DFT results

Sr4Th3Sn2As8 (R-3m) by r²SCAN+rVV10 → mean surface energy of the equilibrium shape 0.57 J/m², share of the equilibrium shape on its main form of face 59 %, flatness of the equilibrium shape 2.13, elongation of the equilibrium shape 1, sphericity of the equilibrium shape 0.77, formation energy of a 5 nm particle -1.170 eV per atom
LuZn8Co15S32 (R3m) by r2SCAN → bulk modulus 109 GPa